{"compound": "Si-site P at the symmetric tilt grain boundary with (112) boundary plane and [1-10] tilt axis in C11b WSi2", "system": "substituted for the most compressed Si atom, one solute atom per 0.82 nm² of grain boundary", "method": "r2SCAN", "remark": "not checked against measurements", "energy change on moving the solute from a substitutional site in bulk WSi2 to the segregation site [eV]": -0.11}